r2SCAN ΔSCF on r2SCAN+rVV10 geometries predicts that a C atom (in C6H19N2Si, which has no bond to the surface; bonded to 3 H and Si; C-Si 1.87 Å) of reacted SiMe2(NMe2)2 (turned into C6H19N2Si (with H from the slab, with no bond to the surface)) on TiN(111) slab capped by a complete O plane in place of the next N plane, with one O–H bond per three capping O atoms (adsorbed at a surface density of 1.08 × 10¹⁴ per cm²) (remark: not checked against measurements; an idealized termination; other products may be lower) has an initial-state part of the C 1s shift (relative to C bonded to 3 H and Si in gaseous SiMe2(NMe2)2, after adding the adsorbate-free surface's work function) of 1.92 eV.